DFT results

With LAK on r2SCAN geometries, we obtain for an In atom (neighbours O at 2.11, 2.15, 2.18, 2.26, 2.27 and 2.51 Å; nearest metal In at 3.16 Å; 5.72 Å from the defect) at an O vacancy holding one H (charge 0; as H on metal; the missing O was bonded to 1 Ga and 2 Zn; nearest metals Zn at 1.8 Å, Ga at 1.9 Å, Zn at 2.0 Å, Zn at 2.7 Å and Zn at 3.3 Å) in amorphous InGaZnO4 (remark: not checked against measurements; a learned potential made the glass; it may ionize in a larger cell; the isotropic part lacks core polarization; this form is never the stable one in HSE06) an a_iso(¹¹⁵In) of 22.5 MHz, a smallest-magnitude eigenvalue of the In-115 hyperfine matrix of 22.3 MHz, a ¹¹⁵In hyperfine coupling tensor principal component (intermediate in magnitude) of 22.4 MHz and a ¹¹⁵In A-tensor principal value (largest by absolute value) of 22.8 MHz.